[PET-MAD-S 1.6 (machine-learned potential)] Zr6C5 in C2/m (remark: without LO-TO splitting): highest Γ-point phonon frequency = 640 cm⁻¹
[DFT-PBEsol] Ag2Cu7 in I4/mmm (remark: without LO-TO splitting): highest Γ-point phonon frequency = 252 cm⁻¹